crystal  theory  result
high-k/metal gate stack of TiN, 1.8 nm HfO2 and 0.5 nm interfacial SiO2 whose cap plane contains 1 Al, oxygen plane 3 N and contact plane 4 W  VASP (PBE)  gate-source threshold voltage -0.581 V; log10(JG) 0.835 A/cm²; 2D carrier density in the channel 25.7 10¹²/cm²; EWF 3.61 eV
MoC on 2.8 nm HfO2 and 0.7 nm SiO2, cap plane with 1 Al, oxygen plane with 3 vacant, contact plane with 4 vacant, second plane with 3 N  drift-diffusion with the PBEsol/HSE06 barrier  gate-source threshold voltage 0.480 V; 2D carrier density in the channel 2.56 10¹²/cm²
TaC/HfO2/SiO2 (t_HfO2 = 2.75 nm, t_SiO2 = 0.5 nm, O plane with 3 N, contact plane with 4 Ru)  VASP (PBE)  gate-source threshold voltage 0.560 V; log10(JG) -8.69 A/cm²; 2D carrier density in the channel 1.92 10¹²/cm²; EWF 4.77 eV
WC gate on 2.4 nm HfO2 with a 0.7 nm SiO2 interfacial layer and an oxygen plane incorporating 1 C and 2 N  Ours   (LDA)  gate-source threshold voltage 0.271 V; 2D carrier density in the channel 5.83 10¹²/cm²; EWF 4.48 eV; work of separation 8.42 J/m²
TiC/HfO2(2.2 nm)/SiO2(0.4 nm) (cap plane: 1 Sc, O-plane vacancies: 3, contact-plane vacancies: 4, 2nd plane: 1 N + 2 O)  VASP (PBE)  gate-source threshold voltage 0.471 V; 2D carrier density in the channel 4.09 10¹²/cm²; EWF 4.67 eV
HfN on 2.4 nm HfO2 and 0.5 nm SiO2, oxygen plane with 2 N  drift-diffusion with the PBEsol/HSE06 barrier  gate-source threshold voltage -0.0816 V; 2D carrier density in the channel 13.4 10¹²/cm²
ZrN on 1.8 nm HfO2 and 0.7 nm SiO2, cap plane with 1 Zr, oxygen plane with 3 vacant, contact plane with 4 vacant, second plane with 2 vacant  Ours   (LDA)  gate-source threshold voltage 0.176 V; EWF 4.38 eV; work of separation 6.11 J/m²
NbN-gated HfO2(1.4 nm)/SiO2(0.8 nm) incorporating 3 oxygen-plane N, 2 Hf plus 2 Ti in the contact plane, and 4 second-plane C  Ours   (r²SCAN)  gate-source threshold voltage -0.438 V; EWF 3.77 eV